compound & symmetry & system & method & remark & result & measured \\
\hline
Ge$_{5}$Si$_{3}$ & Cm, #8 & +2% biaxial strain in the (001) plane & PBEsol & - & volume per atom 22.4 Å³/atom & - \\
PtZrS$_{2}$Se$_{2}$ & - & 2D slab & HSE06@PBE & - & calculated band gap 1.25 eV & - \\
CuGaF$_{4}$ (copper gallium fluoride) & R-3m, #166 & - & SevenNet-0 (machine-learned potential) & - & minimum optical phonon frequency ω$_{min}$ at the Γ point (imaginary modes negative) -71.18 1/cm & - \\
CdZn3S2Te2 & Cmm2 & +1.5% uniaxial strain along [001] & PBEsol & - & calculated E$_{g}$^dir 0.604 eV & - \\
tetragonal RuSrO$_{3}$ & I4/mcm, #140 & - & WC & - & magnetization M 0.34 Bohr magnetons per atom & RuSrO3 (Pnma): saturation moment per atom = 0.32 μB \\
Y2Te2Se & - & sheet & HSE06 & - & calculated E$_{g}$^dir 2.168 eV & - \\
W3MoSe8 & Pmm2 & +1.5% biaxial strain in the (010) plane & optB88-vdW & - & harmonic average of the effective mass of holes over crystal directions 0.829 m0 & - \\
cubic PbTiO3 & Pm-3m & - & GW (G0W0@PBE) & - & calculated band gap 3.06 eV & - \\
PdNi$_{7}$Si$_{8}$ (palladium nickel silicide) & Cm, #8 & -2% biaxial strain in the (001) plane & GFN1-xTB (tight binding) & doubtful: it relaxed to a cell whose proportions differ from the given one's by over 8% & elastic strain energy 4.849 meV/atom; mean in-plane stress (negative in compression) -2.678 GPa & - \\
RuSe2 & Pa-3 & - & LDA & - & bulk modulus B 168 GPa & - \\
BSb & - & 2D slab & LDA & - & minimum optical phonon frequency ω$_{min}$ at the Γ point (imaginary modes negative) -177.3 1/cm & - \\
Al2Cu & P4/mmm & at 9 GPa & EAM (force field) & - & enthalpy difference with respect to the I4/mmm structure 319.2 meV/atom & - \\